Computed values

At the DFT-PBE level, ordered Sr₀.₅Ca₀.₅HfO₃ [P4/mmm, #123] (remark: doubtful) shows a reciprocal of the direction-averaged inverse hole effective mass of 1.280 m0. According to GLLB-SC, PdPtBr4 [Pc] (remark: doubtful) has a reciprocal of the direction-averaged inverse hole effective mass of 1.023 m0. At the DFT-PBE level, cesium silver bismuth chloride double perovskite [Fm3̄m, #225] (-3.6% biaxial strain in (111), no Poisson relaxation) shows a reciprocal of the direction-averaged inverse hole effective mass of 0.406 m0, an elastic strain energy of 16.52 meV atom⁻¹ and an average in-plane stress (tensile positive) of -2.331 GPa. At the r2SCAN+D3(BJ) level, HfZrSnS₆ [P3m1, #156] shows a reciprocal of the direction-averaged inverse hole effective mass of 0.870 m0. At the DFT-PBEsol level, ordered Ba₀.₅Sr₀.₅F₂ [P4/mmm, #123] (remark: doubtful) shows a reciprocal of the direction-averaged inverse hole effective mass of 3.151 m0. According to DFT-r2SCAN, Na6ZnS4 [P63mc] has a reciprocal of the direction-averaged inverse hole effective mass of 0.817 m0. At the DFT-PBEsol level, BaPbHfZrO₆ [Pmmm, #47] (ε_[010] = -2%, uniaxial) (remark: doubtful) shows a reciprocal of the direction-averaged inverse hole effective mass of 0.543 m0. At the DFT-PBEsol level, Ba₂Ta₂O₇ [Fd3̄m, #227] shows a reciprocal of the direction-averaged inverse hole effective mass of 0.981 m0. According to DFT-PBEsol, TlPbBr₃ [Pm3̄m, #221] has a reciprocal of the direction-averaged inverse hole effective mass of 0.123 m0, a G_VRH of 6.74 GPa, a Young's modulus (Voigt–Reuss–Hill average) of 18.40 GPa, an elastic stiffness c11 of 56.09 GPa and an elastic stiffness c12 of 5.98 GPa. At the DFT-PBEsol level, Ta₂S₅ [Pbam, #55] (remark: doubtful) shows a reciprocal of the direction-averaged inverse hole effective mass of 0.876 m0. At the GLLB-SC level, Mg3CdS4 [P-43m] (-1.5% biaxial strain in the (111) plane) shows a reciprocal of the direction-averaged inverse hole effective mass of 0.713 m0. According to DFT (LDA), GeSiS4 [I-4] has a reciprocal of the direction-averaged inverse hole effective mass of 1.085 m0. At the DFT-r2SCAN level, Ag3VO4 [P-1] shows a reciprocal of the direction-averaged inverse hole effective mass of 1.245 m0. According to DFT-PBEsol, ordered In₀.₂₅Al₀.₅Ga₀.₂₅P₀.₂₅As₀.₇₅ [Pm, #6] (biaxial ε∥ = +1%, (001) plane) (remark: doubtful) has a reciprocal of the direction-averaged inverse hole effective mass of 0.159 m0. At the DFT (LDA) level, Ca2ScTaO6 [P4/mmm] shows a reciprocal of the direction-averaged inverse hole effective mass of 0.701 m0. At the DFT-PBE level, Mg₂HfGeO₆ [R3, #146] (remark: doubtful) shows a reciprocal of the direction-averaged inverse hole effective mass of 1.714 m0. According to DFT-PBE, CdZn5O6 [Cm] has a reciprocal of the direction-averaged inverse hole effective mass of 0.310 m0. At the DFT-PBE level, SnAl₂HfO₆ [P4/mmm, #123] shows a reciprocal of the direction-averaged inverse hole effective mass of 0.389 m0, a G_VRH of 117.9 GPa, a Young's modulus (Voigt–Reuss–Hill average) of 294.2 GPa, an elastic stiffness c11 of 338.3 GPa and an elastic stiffness c12 of 148.4 GPa. According to DFT-PBEsol, Li₂PbMgAsPO₈ [P3, #143] (remark: doubtful) has a reciprocal of the direction-averaged inverse hole effective mass of 3.663 m0. At the DFT (LDA) level, ReO3-type aluminium fluoride (remark: doubtful) shows a reciprocal of the direction-averaged inverse hole effective mass of 2.540 m0. At the DFT-r2SCAN level, Na4Br3Cl [Pm-3m] shows a reciprocal of the direction-averaged inverse hole effective mass of 1.091 m0. At the PBE+D3 level, zinc-blende GaP [F-43m] shows a reciprocal of the direction-averaged inverse hole effective mass of 0.199 m0. Experiment gives it a hole mass of 0.6 m_e (single value). At the GLLB-SC level, TiGeO₄ [Pmmm, #47] (+2% strain along [100], no Poisson relaxation) shows a reciprocal of the direction-averaged inverse hole effective mass of 1.892 m0. At the revPBE level, WMoS2Se2 [Pm] (-4.5% biaxial strain in the (001) plane, other dimensions held) shows a reciprocal of the direction-averaged inverse hole effective mass of 0.935 m0.